{"formula": "trigonal In₂Ga₄P₅As", "sg": "P3m1", "case": "substitutional Cd on the Ga site (Cd_{Ga}) (site 2 of 4), substitution level 1/16", "xc": "PET-OMat-S (machine-learned potential)", "substitutional energy [eV]": 0.85}
{"formula": "Si11C", "sg": "P3m1", "case": "Ge substituting for C, 1 in 4", "xc": "PET-OMAD-S (machine-learned potential)", "substitutional energy [eV]": -2.46}